Calculated properties

Task: estimate the GGA-PBEsol result for Cu$_2$MgI$_4$ [I$\bar{4}$2m, tetragonal].
Answer: electron effective mass 0.21 m0

Q: What does r2SCAN+D3(BJ) give for Hg$_2$Cd$_2$Se$_2$TeS [P1, triclinic]?
A: The electron effective mass is 0.03 m0.

Task: estimate the HSE result for Ba$_4$Ge$_2$SeS$_7$ [P1, triclinic] (remark: doubtful).
Answer: electron effective mass 0.56 m0

Task: estimate the TASK result for Ba$_2$AsI [R3m, rhombohedral].
Answer: electron effective mass 0.58 m0

Q: What does r2SCAN+SOC give for Ba4N2FI [R-3m]?
A: The electron effective mass is 0.63 m0.

Task: estimate the LDA result for KYF$_4$ [P4/mmm, tetragonal].
Answer: electron effective mass 0.66 m0

Q: What does LDA give for Ba$_2$SH$_2$ [I4/mmm, tetragonal]?
A: The electron effective mass is 0.50 m0.

Q: What does r2SCAN+SOC give for AcSBr [P4/nmm, tetragonal]?
A: The electron effective mass is 0.64 m0.

Task: estimate the r²SCAN result for Cs$_3$KAu$_2$P$_2$ [Pm, monoclinic].
Answer: electron effective mass 0.43 m0

Task: estimate the r2SCAN+SOC result for Li$_2$TlAsBr$_6$ [R$\bar{3}$, rhombohedral].
Answer: electron effective mass 0.63 m0

Task: estimate the r²SCAN result for K$_2$Ba$_2$GaBO$_6$ [Cm, monoclinic].
Answer: electron effective mass 0.62 m0

Task: estimate the vdW-DF2 result for GaAl$_2$B$_2$N$_5$ [R3m, rhombohedral].
Answer: electron effective mass 0.44 m0

Task: estimate the r²SCAN result for KNaLiAs [R3m, rhombohedral].
Answer: electron effective mass 0.14 m0

Task: estimate the r2SCAN+D4 result for CsK$_3$Cl$_4$ [Cmmm, orthorhombic].
Answer: electron effective mass 0.44 m0

Task: estimate the GGA-PBEsol result for Be$_4$CdZn$_3$S$_8$ [P3m1, trigonal].
Answer: electron effective mass 0.37 m0

Q: What does PBEsol+D3(BJ) give for Na$_6$OSe$_2$ [P$\bar{3}$m1, trigonal]?
A: The electron effective mass is 0.20 m0.